crystal, symmetry, system, method, remark, only stable charge [e]
silicon carbodiimide nitride, Aea2, Li interstitial, HSE06, a lower state may be missing; the carriers may be the host's own; a further charge may be stable; this method missed its lab check, 1
tantalum(V) nitride, Cmcm, "Sb at the Ta position, occupying 8f with 6 N neighbours at an average 2.09 Å", r2SCAN with HSE06 band edges, -, 0.00
GeSi3, P-4m2, "Ti at the Ge position, atomically ordered alloy", DD-RSH-CAM, this method missed its lab check, 0.00
3C-silicon carbide, -, Ge at the Si position, r2SCAN with HSE06 band edges, -, 0.00
rutile germanium dioxide, P42/mnm, Sn at the Ge position, HSE06, -, 0.00
tetragonal lead titanate, -, Mg at the Pb position, DD-RSH-CAM, -, 0.00
rhombohedral Sb2Te3, R-3m, Mo on Sb's site, r2SCAN+rVV10 with HSE06 band edges, a further charge may be stable; this method missed its lab check, 0.00
PZT 50/50, R3m, Sn at the Ti position, HSE06, -, 0.00
wurtzite AlN, P63mc, Sc on Al's site, HSE06, -, 0.00
wurtzite beryllium oxide, -, Na interstitial, HSE06, the carriers may be the host's own; a lower state may be missing; a further charge may be stable; this method missed its lab check, 1
AsIn4P3, P-43m, "O interstitial, atomically ordered alloy", DD-RSH-CAM, a lower state may be missing; this method missed its lab check, 0.00
gallium antimonide-I, -, Ni interstitial, r2SCAN+rVV10 with HSE06 band edges, a lower state may be missing; a further charge may be stable, 0.00
wurtzite InN, P63mc, Y on In's site, HSE06, this method missed its lab check, 0.00
zinc-blende InSb, F-43m, Al on In's site, HSE06, this method missed its lab check, 0.00
CuAu-I AlAs2Ga, -, "Sb at the As position, atomically ordered alloy", DD-RSH-CAM, -, 0.00
wurtzite cadmium selenide, P63mc, Co at the Cd position, HSE06, this method missed its lab check, 0.00
zinc-blende gallium arsenide, F-43m, B at the Ga position, HSE06, -, 0.00
boron nitride, F-43m, Ga at the B position, HSE06, -, 0.00
B4C, Cm, interstitial Na, DD-RSH-CAM, a lower state may be missing; the carriers may be the host's own; a further charge may be stable; this method missed its lab check, 1
trigonal tellurium, P3121, S substitutional, DD-RSH-CAM, this method missed its lab check, 0.00
AlAs4In3, P-43m, "B at the In position, atomically ordered alloy", HSE06, -, 0.00
c-indium oxide, -, "Gd at the In position, Wyckoff 24d, CN = 6 (O), d_avg = 2.19 Å", r2SCAN with HSE06 band edges, a further charge may be stable, 0.00
alpha-germanium telluride, R3m, Pd interstitial, r2SCAN+rVV10 with HSE06 band edges, a lower state may be missing; a further charge may be stable; this method missed its lab check, 0.00
diamond cubic silicon, -, Ar interstitial, r2SCAN with HSE06 band edges, a lower state may be missing, 0.00